Simulation summary

crystal; symmetry; theory; volume [Å³/atom]
rhombohedral ordered ZnSe0.5Te0.5; R-3m; DFT-LDA; 20.1
orthorhombic C2Ca3SeSi; Cmmm; TM; 24.8
CsCdBi; P4/nmm; HSE12s; 39.5
cubic N2Pt; Pa-3; r²SCAN; 9.3